First-principles data

YAuP2 [I-4m2]
functional: LDA
E_form: -0.80 eV atom⁻¹

Mg2Ga2Se3Te2 [P-3m1]
functional: rev-vdW-DF2
density: 4.788 g/cm³
avg. NN distance rNN: 2.548 Å
lattice constant a: 4.065 Å
cell length c: 16.48 Å
average first-shell bond length around the Ga site: 2.346 Å

lithium strontium osmium oxide Li2SrOsO6 [Fm-3m, #225]
functional: MACE-MPA-0 (machine-learned potential)
volume per atom: 15.5 Å^3/atom

Hg2Zn3S5 [R3m]
functional: r²SCAN
electron effective mass m*: 0.13 m_0

cesium silver phosphide Cs3Ag3P2 [R-3m, #166]
functional: r²SCAN
lowest Γ-point phonon frequency excluding acoustic modes (imaginary reported as negative): 43.25 cm-1
mean clamped-ion dielectric constant: 6.112
static refractive index n(0) averaged over directions: 2.472

Y-Pt-Ag compound Y2PtAg [Fm-3m, #225]
functional: optPBE-vdW
remark: without LO-TO splitting
maximum zone-center phonon frequency (no LO-TO splitting): 164 cm-1

AlSiCN [P3m1, #156], -0.8% uniaxial strain along [11-20]
functional: r²SCAN
lattice constant a: 3.087 Å
cell length c: 5.025 Å
density: 3.262 g/cm³
avg. NN distance rNN: 1.843 Å
minimum distance from Al to its nearest neighbors: 1.893 Å
largest Al–ligand distance in the first coordination shell: 2.001 Å

potassium silver iridium chloride K2AgIrCl6 [P-3m1, #164], +1% uniaxial strain along [1-100]
functional: PBEsol
lowest Γ-point phonon frequency excluding acoustic modes (imaginary reported as negative): -30.43 cm-1

Cs2Rb2AuBr3 [Cmmm]
functional: rMS-RPBEl
E_form: -1.42 eV atom⁻¹

MgZn4SeTe4 [R3m], at 4 GPa
functional: r²SCAN
volume per atom: 26.4 Å^3/atom

Li2GaBTe4 [I-4]
functional: MACE-MPA-0 (machine-learned potential)
lowest Γ-point phonon frequency excluding acoustic modes (imaginary reported as negative): 51.95 cm-1

ordered Zr0.25Ti0.75C [Cmmm, #65]
functional: r²SCAN
density of states within about 0.2 eV of the Fermi energy: 0.133 states/eV per atom

V3Mo [Fm-3m]
functional: RPA@r2SCAN
E_form: -0.06 eV atom⁻¹

Hf4Mn [I4/m]
functional: PET-OMat-S (machine-learned potential)
lowest Γ-point phonon frequency excluding acoustic modes (imaginary reported as negative): 30.34 cm-1

Ca-Zn compound CaZn2 [Imma, #74]
functional: r2SCAN+D3(BJ)
density of states within about 0.2 eV of the Fermi energy: 0.473 states/eV per atom

Co-Cu-Al compound CoCu3Al2 [Cmmm, #65]
functional: r²SCAN
calculated band-gap energy: 0.00 eV